Simulation summary

Crystal & System & Functional & Remark & Ionization potential [eV] \\
\hline
WSSe & 2D sheet, -2% biaxial strain in its plane & PBE & doubtful & 4.97 \\
GaAsSe2Te & 2D sheet & PBEsol & doubtful & 5.48 \\
ordered W0.5Mo0.5O3 & 2D sheet, +1% biaxial strain in its plane & PBE & doubtful & 8.61 \\
In2Ga2Se3Te & 2D sheet & HSE06@PBE & doubtful & 5.62 \\
ordered In0.5Ga0.5Se & 2D sheet, -1.6% uniaxial strain in its plane, at right angles to a shortest lattice vector & LDA & doubtful & 6.08 \\
ordered W0.5Mo0.5S2 & 2D sheet, +1% uniaxial strain in its plane, at right angles to a shortest lattice vector & vdW-DF-cx & - & 5.91 \\
Sn3V2O8 & sheet, +1.2% biaxial strain in its plane & PBE & - & 5.64 \\
SnPbBi4Te8 & 2D sheet & HSE06@PBE & doubtful & 5.41 \\
Ge2MoCrTe6 & sheet, +2% uniaxial strain in its plane, at right angles to a shortest lattice vector & PBE & - & 5.05 \\
GeSSe & 2D sheet, on the lattice of SnSSe & LAK & doubtful & 6.69 \\
ordered InSe0.5S0.5 & 2D sheet & revPBE+D3(BJ) & doubtful & 6.26 \\
WTeS & sheet & HSE06 & - & 5.15 \\
ordered Cd0.5Hg0.5I2 & 2D sheet & PBE & - & 6.27 \\
ZrSSe & sheet & PBE & doubtful & 5.83 \\
lead(II) oxide & 2D sheet & PBEsol & doubtful: two programs disagree under PBEsol & 4.88 \\
PbTiBr6 & sheet & LDA & - & 6.78 \\
AlNbAs2Br2 & 2D sheet & PBE & doubtful & 5.38 \\
antimony(III) telluride & 2D sheet & PBE & - & 4.92 \\
ordered W0.5Mo0.5Se2 & 2D sheet, +1.5% uniaxial strain in its plane, at right angles to a shortest lattice vector & SCAN & - & 5.45 \\
molybdenum disulphide & 2D sheet, on the lattice of MoSe2 & PBE & - & 5.70 \\
CdSnI4 & 2D sheet & PBE & - & 5.82 \\
Sb2Se3 & sheet, on the lattice of Sb2S3 & LDA & - & 5.10 \\
LiBiCl4 & sheet & PBE & - & 7.55 \\
Mo2S3Te & sheet, +1.5% biaxial strain in its plane & PBE & - & 5.32 \\